Calculated properties

hybrid DFT (HSE06) gives the magnesium–silicon complex (Mg_Si–Si_C) in 4H-silicon carbide (on the quasi-cubic site of C and the quasi-cubic site of Si, net spin 1 μB at charge +1 and 0 μB at charge 0, in a metastable form at charge +1) (remark: one charge is never the lowest (negative U)) a mass-weighted lattice relaxation ΔQ between the +1 and 0 charge states of 2.82 amu^½ Å and a largest single-atom relaxation between charge states +1 and 0 of 0.38 Å.